Compound; Space group; System; Method; Remark; Result
Ta2N; P-31m; Ga on N's site, the lowest of the inequivalent sites, rich limits set by the pure elements or spontaneous vacancies, ignoring other compounds; r²SCAN; not checked against measurements; "dissolution energy of Ga from bulk Ga (Ta-rich) 3.36 eV; dissolution energy of Ga from bulk Ga (N-rich) 6.45 eV"
O in an interstitial site at the Σ5 (310)[001] symmetric tilt grain boundary of fcc Cu; -; one O atom per 0.20 nm² of boundary, pulled along its normal at 0 K with the lateral lattice held, 40-site bicrystal 3.6 Å across at its narrowest with boundaries 12 Å apart; GGA-PBEsol; "not checked against measurements; usually a few % past an instability"; theoretical tensile strength (peak normal stress) 13.3 GPa
a single Ta adatom on Pt(111) under 1.5% of biaxial tension; -; -; GGA-PBEsol; the same calculation in r2SCAN+rVV10 missed its lab check on metal adatoms; adsorption energy relative to the free atom (negative = bound) -9.002 eV
F migration toward the interior of CoSi at its Co/Si-terminated (100) facet; -; the most weakly bound atom of an adsorbed layer of 5.1 F atoms/nm² (4 per cell), with the others left on the surface, from its most stable site up to 2.15 Å deep to that 2.15 to 4.3 Å deep; BEEF-vdW on rescaled rev-vdW-DF2 geometries; "not checked against measurements; the saddle leads to a state with a displaced host atom; not the effective barrier, as the route passes a lower minimum that would trap the atom"; energy of the saddle point relative to the starting site, without zero-point energy 1.40 eV
low-density amorphous structure of InGaZnO4 at 4.75 grams per cubic centimetre; -; "In atom (with a share of the trapped electrons; neighbours O at 2.16, 2.23, 2.25, 2.41 and 2.43 Å; nearest metal Zn at 2.91 Å; 1.75 Å from the defect) at an O vacancy holding one H (charge -1; as H on metal; the missing O was bonded to 3 In; nearest metals In at 1.7 Å, In at 1.7 Å, In at 2.2 Å, Zn at 3.1 Å and Zn at 3.3 Å)"; HSE06 ΔSCF on r2SCAN geometries; "not checked against measurements; a learned potential made the glass; it may ionize in a larger cell; metals trap two of the electrons, and in HSE06 such forms are almost never as stable as charge +1; without the cell's charged background, about 0.2 eV higher per unit of positive charge"; In 3d XPS binding energy shift vs. the mean over In atoms in the defect-free film -0.56 eV
diamond:Te (Fd-3m host, 3.12% Te occupancy of the C sites, 5.5×10²¹ dopants per cm³); -; periodic array of neutral dopants, at the undoped r2SCAN lattice, site symmetry 3m, no spin-orbit coupling; HSE06 on r2SCAN geometries; "not checked against measurements; another form is close in energy, and other methods may prefer it"; "doping-induced shift of the lowest sublevel of the split valence band edge 0.103 eV; VBM spectral weight (lowest split component) 55 %; doping-induced shift of the second-lowest sublevel of the split valence band edge 0.221 eV; spectral weight of the second-lowest sublevel of the split valence band edge 28 %"
(110) surface of CuCl; -; reaction Cu* + Cl* + CH4(g) → Cu vacancy + Cu(CH3)(g) + HCl(g) at a top Cu atom (originally bonded to 3 Cl), 1.60 nm² cell; HSE06-D3(BJ)//r2SCAN+rVV10; "r2SCAN+rVV10 missed its lab check on which materials etch; the whole slab distorted, so it may not be the real surface"; ΔE_overall per atom removed 4.44 eV
PF* → F* + P*, MoSi2(110) (tetragonal polymorph), Mo/Si-terminated; -; -; harmonic transition-state theory on RPBE//rev-vdW-DF2; the saddle is mainly another motion than the bond's breaking; "log10(k_1/s⁻¹), forward step, T = 200 °C 10.5; log10(k_1/s⁻¹), forward step, T = 300 °C 10.8; log10(k_1/s⁻¹), forward step, T = 400 °C 11.0; 300 °C reverse rate constant per site at unit coverages, log10(k/s⁻¹) -0.3"
an O vacancy with added H near the interface of amorphous HfO2 on amorphous Al2O3; -; 5.0 Å into the amorphous Al2O3 from interface 1; HISS; "one site in one model; a metastable level in HSE06; the same calculation in HSE06 missed its lab check"; 0/-1 CTL referenced to the VBM of amorphous HfO2 5.11 eV
theta-aluminum(III) oxide; -; substitutional nitrogen impurity at the oxygen site next to a substitutional magnesium impurity at the aluminum site (N_O–Mg_Al), charge +1, at a 3-fold site of O, C1 symmetry, local vibrational mode: the only one, mainly a stretch of O-N; HSE06 at r2SCAN's lattice; its lab check passed, but had no case like this; vibrational frequency in the harmonic approximation 1120 1/cm
amorphous In-Zn oxide (In:Zn = 1:3); -; O atom (neighbours Zn at 2.02 Å (which has 4 O), Zn at 2.03 Å (4 O), In at 2.20 Å (5 O), In at 2.24 Å (6 O)), defect-free, quenched sample 6, 1 eV broadening, energy scale calibrated to ZnO's measured peak; LAK with a full core hole on r2SCAN geometries; "such values missed their lab check; a learned potential made the glass"; "O K-edge XANES onset energy at σ = 0.25 Mb 531.43 eV; centre of gravity of the oxygen K-edge X-ray absorption spectrum over 528–548 eV 538.27 eV; position of the 1st of 4 absorption peaks at the O K edge 533.2 eV; energy of the 2nd of 4 maxima in the oxygen K-edge X-ray absorption spectrum 535.1 eV; O K-edge absorption peak energy (3rd of 4 peaks) 537.9 eV; O K-edge NEXAFS peak position (4th of 4) 544.7 eV"
homogeneous gas-phase protolytic reaction between SiH2Cl2 and CH3C(O)OH producing SiH2ClOC(CH3)(O) and HCl; -; -; ωB97M-V//ωB97X-D3(BJ); -; "H(products) − H(reactants) at 298 K 0.4 kJ mol⁻¹; reaction free energy ΔG at 100 °C and 1 bar 8.4 kJ mol⁻¹; reaction free energy ΔG at 200 °C and 1 bar 10.7 kJ mol⁻¹; reaction free energy ΔG at 300 °C and 1 bar 12.8 kJ mol⁻¹; reaction free energy ΔG at 400 °C and 1 bar 14.8 kJ mol⁻¹"
the transition state of the gas-phase ligand exchange CrO2Cl2 + SiH2Cl2 → CrH(O)2Cl + SiHCl3; -; singlet path; ωB97X-D3(BJ); -; "r(Si–Cl) for the bond being formed 2.33 Å; Mayer bond order of the forming Si-Cl bond 0.62"
wurtzite Al0.67Sc0.33N(0001) thin-film capacitor with its top and bottom Mo(110) electrodes shorted together; -; 8 cation planes thick, ordered alloy with zigzag chains of the rarer cation, bcc Mo strained to fit the film, single domain, with 1/3 O added for each outermost cation at its top interface, polarized toward the top interface, planes counted from the interface that the polarization points away from; r2SCAN+rVV10; "not checked against measurements; an interface reacted"; "mean net Bader charge on the cations of cation layer 7 2.23 e; mean net Bader charge on the cations of cation layer 8 2.06 e"
a-InGaZnO (In:Ga:Zn = 2:3:1); -; "In atom (bonded to 6 O; 3.44 Å from the defect) at an O vacancy holding one H (charge +1; as H on metal; the missing O was bonded to 2 In and 2 Ga; nearest metals Ga at 1.9 Å, In at 2.3 Å, Ga at 2.5 Å, In at 2.8 Å and Ga at 3.6 Å)"; HSE06 on r2SCAN geometries; "such values missed their lab check, which had only other elements; a learned potential made the glass"; ¹¹⁵In NQCC (C_Q) -258 MHz
iridium(IV) oxide; P42/mnm; In dissolved, rich limits set by the pure elements or spontaneous vacancies, ignoring other compounds; PBEsol on r2SCAN geometries; the same calculation in r2SCAN missed its lab check; "equilibrium E_a for Ir-vacancy-assisted diffusion from the ground-state site, Ir-rich 7.58 eV; activation energy for Ir-vacancy-mediated diffusion at equilibrium under O-rich conditions, referenced to the most stable site 4.93 eV"
diamond(100)-(2×1), with one H on each dimer atom, after replacing 15.8 H per nm² by F; -; reaction H(surface) + 1/2 F2(g) → F(surface) + 1/2 H2(g), 1.01 nm² cell; rev-vdW-DF2//r2SCAN+rVV10; r2SCAN+rVV10 missed its lab check on metals; average reaction energy from zero to this coverage -1.70 eV
niobium(III) nitride; P-6m2; chlorine interstitial (Cl_i), most stable site, Cl takes a site of N and pushes that atom out, Cl next to 6 Nb and 9 N, host N displaced off the lattice sites, Cl taken from Cl2 gas; PBEsol on rescaled r2SCAN geometries; "not checked against measurements; the small cell strains the interstitial, raising its energy"; "solution energy E_sol excluding zero-point energy 7.80 eV; solution energy E_sol with r²SCAN ZPE 7.86 eV"
beta-trisilicon tetranitride; -; hydrogen interstitial next to the hydrogen interstitial (H_i–H_i), net spin 1 μB at charge -1 and 0 μB at charge -2, in a metastable form at charge -1; r²SCAN; "one charge is never the lowest (negative U); the pair isn't bound at some charges"; "total mass-weighted distortion ΔQ (-1/-2) 1.24 amu^½ Å; maximum ionic displacement between the -1 and -2 charge states 0.26 Å"
alpha-quartz silicon(IV) oxide; P3221; substitutional zirconium impurity at the silicon site next to a substitutional sulfur impurity at the oxygen site (Zr_Si–S_O), net spin 1 μB at charge +3 and 0 μB at charge +2, in a metastable form at charge +2; DD-r2SCAN; "it has rearranged away from the named sites; an unsure charge correction; such values missed their lab check"; "E_em for electron capture at q = +3 (vertical, if radiative) 6.26 eV; vertical photoionisation energy for electron release from charge state +2 9.86 eV; vertical photoluminescence energy for hole capture at charge +2 0.72 eV; vertical excitation energy from the VBM to the defect level, initial charge state +3 4.32 eV"
interstitial Cl in non-crystalline In-Zn oxide of metal ratio In:Zn = 1:5; -; mean over sites; r²SCAN; "a learned potential made the glass; not checked against measurements; a lower hop is often missed; one hop doesn't show how mobile it is"; minimum single-hop activation energy for Cl migration, q = -1 1.36 eV
the reaction CH3NH* → CH2NH* + H* on Al/Cu-terminated η2-CuAl(001) (axes b < c < a); -; -; r2SCAN+rVV10//rev-vdW-DF2; not checked against measurements; energy of reaction with all species adsorbed separately 0.47 eV
NiAl; Pm-3m; under a constant hydrostatic pressure of 4 GPa, in shear on (110) along [001], other stresses relaxed, stress and strain counted from the hydrostatic state; r²SCAN; -; "enthalpy per atom relative to the unsheared state at a shear strain of 1.4% 1.0 meV atom⁻¹; enthalpy per atom relative to the unsheared state at a shear strain of 3.5% 6.2 meV atom⁻¹; enthalpy per atom relative to the unsheared state at a shear strain of 7% 24.6 meV atom⁻¹; enthalpy per atom relative to the unsheared state at a shear strain of 10.5% 54.2 meV atom⁻¹; enthalpy per atom relative to the unsheared state at a shear strain of 14% 92.9 meV atom⁻¹; enthalpy per atom relative to the unsheared state at a shear strain of 17.5% 138.7 meV atom⁻¹"
gas-phase ligand exchange between SiH2Br2 and BH3 to form SiH3Br and BH2Br; -; -; transition-state theory with Eckart tunneling on CCSD(T)//ωB97X-D3(BJ); "not checked against measurements; its basis overbinds saddles with such heavy atoms, so the barrier is probably too low"; "log10 of the bimolecular rate constant in cm³/(molecule·s) at 100 °C (high-pressure limit) -20.9; log10 of the bimolecular rate constant in cm³/(molecule·s) at 200 °C (high-pressure limit) -19.3; log10 of the bimolecular rate constant in cm³/(molecule·s) at 300 °C (high-pressure limit) -18.3; log10 of the bimolecular rate constant in cm³/(molecule·s) at 400 °C (high-pressure limit) -17.5"
ZnO (space group P63mc) doped with 1.2×10²¹ cm⁻³ Bi (2.78% of the Zn sublattice); -; periodic array of neutral dopants, at the undoped r2SCAN lattice, no spin-orbit coupling; TASK on r2SCAN geometries; the same calculation in HSE06 missed its lab check; "E_F − E_V 3.195 eV; optical band gap widening 1.269 eV; electron optical mass 0.515 m₀; Drude plasma frequency 1.77 eV"
Be/Zr co-doped zinc-blende GaN (4.17% Be and 4.17% Zr, as fractions of cation sites); -; stress-free, one quasi-random Ga44Be2Zr2N48 cell; HSE06 on r2SCAN+rVV10 geometries; not checked against measurements; "VBM position with the wurtzite VBM as zero, anion-aligned 0.03 eV; CBM offset from the wurtzite phase with alignment at the anions -0.21 eV"
the reaction Ir(hfac)(CO)2* → Ir(hfac)(CO)* + CO* on Ir(211) precovered with 2.2 Si per nm²; -; 1.82 nm² cell, hfac: hexafluoroacetylacetonate; RPBE//rev-vdW-DF2; it binds differently on the clean surface; E_TS(covered) − E_TS(clean), both relative to the gas phase 0.97 eV
Si_Ga near the a-Al2O3/a-InGaZnO4 interface; -; 0.3 Å into the amorphous InGaZnO4 from interface 2, at a site bonded to 5 O, Fermi level at the VBM of amorphous InGaZnO4, against Si and α-Ga; HSE06; "one site in one model; not converged with the cell's size; an unsure charge correction; a hybrid's energy for a metal is a doubtful reference; not checked against measurements"; E^f (q = +3) -7.13 eV
C on Si's site near the interface of nitrided SiO2 on the polar faces of 4H-SiC; -; 5.8 Å into the 4H-SiC from interface 1, the Si face, (0001), of 4H-SiC against nitrided SiO2; TASK; "one site in one model; one charge is only metastable; the same calculation in HSE06 missed its lab check"; "E(+2/+1) − E_V in terms of the 4H-SiC valence band edge -0.56 eV; E(+1/0) − E_V in terms of the 4H-SiC valence band edge -0.31 eV; E(0/-1) − E_V in terms of the 4H-SiC valence band edge 3.12 eV; E(0/-2) − E_V in terms of the 4H-SiC valence band edge 3.07 eV; E(-1/-2) − E_V in terms of the 4H-SiC valence band edge 3.02 eV"
GaN (space group P63mc) doped with 1.2×10²¹ cm⁻³ Ti (2.78% of the Ga sublattice); -; periodic array of neutral dopants, at the undoped r2SCAN lattice, site symmetry m, no spin-orbit coupling; TASK on r2SCAN geometries; "not checked against measurements; another form is close in energy, and other methods may prefer it; dopant states pin the Fermi level, so the carrier count is an estimate"; "magnetic moment per impurity atom 0.94 Bohr magnetons; on-site magnetic moment of titanium 0.81 Bohr magnetons; magnetic moment on the neighbours of Ti -0.07 Bohr magnetons"
hafnium zirconate; Pc; substitutional tungsten impurity at the hafnium site next to a substitutional lanthanum impurity at the zirconium site (W_Hf–La_Zr), polar orthorhombic phase, Hf and Zr in alternate (001) planes, charge -1, spin 1, about C1 symmetry, nucleus: W with 7 O at 1.93 to 2.26 Å, part of the defect and with the most spin; r2SCAN on HSE06 geometries; "transition-metal guests' couplings missed their lab check; the orbital term is left out, and may be large; the isotropic part lacks core polarization; in a test radical the isotropic part was over 25% off the all-electron value"; anisotropic ¹⁸³W hyperfine coupling constant b (A∥ = a + 2b) 8.25 MHz
freestanding (100)-oriented ZrO2 thin film 6 cation layers thick, cut from the ferroelectric orthorhombic Pca2_1 phase; -; polar axis c, 1×2 cell, bare, doped with 1 Ta for Zr and 1 N for O per 51 Å² cell, dopants in the second cation layer; r2SCAN+rVV10; "not checked against measurements; the doped film is only metastable"; "average bond-vector change from doping in cation layer 1, counting from the doped side 0.10 Å; average bond-vector change from doping in cation layer 2, counting from the doped side 0.14 Å; average bond-vector change from doping in cation layer 3, counting from the doped side 0.05 Å; average bond-vector change from doping in cation layer 4, counting from the doped side 0.02 Å; average bond-vector change from doping in cation layer 5, counting from the doped side 0.01 Å; average bond-vector change from doping in cation layer 6, counting from the doped side 0.01 Å"